B2GP-PLYP-D3(BJ)//ωB97X-D3(BJ) predicts that the gas-phase DEA reaction HfF3 + e⁻ → HfF2 + F⁻ (remark: not checked against measurements; the spin-orbit correction may lower a closed shell slightly too much) has a thermodynamic threshold (T = 0 K) of 3.34 eV.
CCSD(T)//ωB97X-D3(BJ) predicts that dissociative electron ionisation of isolated BCl(NH2) (products: BCl, NH2⁺, 2 e⁻) (remark: not checked against measurements) has a thermodynamic threshold (T = 0 K) of 15.02 eV.